{"formula": "Al3BaPt", "sg": "I4mm, tetragonal", "xc": "linear response in r²SCAN", "electron-phonon coupling λ in r2SCAN": 0.49}